DFT results

| Compound | Space group | Functional | 450 nm reflectance [%] | 550 nm reflectance [%] | 633 nm reflectance [%] | 650 nm reflectance [%] |
|---|---|---|---|---|---|---|
| Ni<sub>2</sub>Cu<sub>2</sub>Zn<sub>3</sub> | Cmmm | DFT-r2SCAN | 52 | 58 | 65 | 65 |